First-principles data

Q: What does transition-state theory on ωB97M-V//r2SCAN+rVV10 give for the reaction Mo(CO)6 → Mo(CO)5* + CO on HfO2 (amorphous, bare surface) (1.19 nm² periodic slab, gas held at 10 Pa) (remark: r2SCAN+rVV10 missed its lab check on sticking probabilities; one patch of a glass that a learned potential made)?
A: The activation energy of the reaction from the adsorbed state, from the local Arrhenius slope at 250 °C is 0.99 eV, the log10 of the rate constant from the adsorbed state in s⁻¹ at 250 °C is 3.1, the decadic logarithm of the reverse reaction rate constant, k in s⁻¹, at 250 °C is 4.1 and the log10 γ (γ = reaction probability per collision) at 250 °C is -3.9.

Q: What does transition-state theory on optB88-vdW//r2SCAN+rVV10 give for the reaction O-H* + HfCp(NMe2)3 → O-Hf(C5H5)(NMe2)2* + HNMe2 (HfCp(NMe2)3 = (cyclopentadienyl)tris(dimethylamido)hafnium) at a full inhibitor layer of (dimethylamino)dimethyl(octyl)silane (bound by SiMe2(nOct)(NMe2) + H* → SiC10H23* + C2H7N; 2.8 per nm²), less one molecule per cell, on non-crystalline SiO2 with 4.1 surface OH groups per square nanometer (1.45 nm² periodic slab, gas held at 10 Pa) (remark: not checked against measurements; an unconfirmed saddle; one patch of a glass that a learned potential made; the reference layer relaxed to a lower form; the slab has a lower form; with estimated vibrations)?
A: The activation energy of the reaction from the adsorbed state, from the local Arrhenius slope at 250 °C is 1.11 eV, the log10 of the rate constant from the adsorbed state in s⁻¹ at 250 °C is -1.4, the decadic logarithm of the reverse reaction rate constant, k in s⁻¹, at 250 °C is 6.3 and the log10 γ (γ = reaction probability per collision) at 250 °C is -9.9.

Task: estimate the transition-state theory on rev-vdW-DF2//r2SCAN+rVV10 result for the reaction [C4H10O3Si]H* + RuO4 → [C4H10O3Si]ORuO2(OH)* at a full inhibitor layer of butyltrihydroxysilane (bound by Si(nBu)(OH)3 → SiC4H11O3* + ½ H2; 5.6 per nm²) on clean TiN(100) (1.78 nm² periodic slab, gas held at 10 Pa) (remark: not checked against measurements; with estimated vibrations).
Answer: activation energy of the reaction from the adsorbed state, from the local Arrhenius slope at 250 °C 1.09 eV, log10 of the rate constant from the adsorbed state in s⁻¹ at 250 °C 0.3, decadic logarithm of the reverse reaction rate constant, k in s⁻¹, at 250 °C -5.5 and log10 γ (γ = reaction probability per collision) at 250 °C -11.5

Q: What does transition-state theory on r2SCAN+rVV10 give for the reaction C5H7N2* + H2O → IMe + OH* at a full inhibitor layer of 1,3-dimethylimidazol-2-ylidene (bound by IMe → C5H7N2* + ½ H2; 3.4 per nm²) on clean (111) facet of Cu (1.48 nm² periodic slab, gas held at 10 Pa) (remark: this method missed its lab check on layers' densities and losses)?
A: The activation energy of the reaction from the adsorbed state, from the local Arrhenius slope at 250 °C is 0.69 eV, the log10 of the frequency factor for reaction of the adsorbed molecule in s⁻¹ at 250 °C is 11.0, the log10 of the rate constant from the adsorbed state in s⁻¹ at 250 °C is 4.3, the decadic logarithm of the reverse reaction rate constant, k in s⁻¹, at 250 °C is 5.3, the −kB d ln k_des/d(1/T) of the gaseous product at 250 °C is 1.06 eV and the log10 A (s⁻¹) for desorption of the gaseous product at 250 °C is 18.6.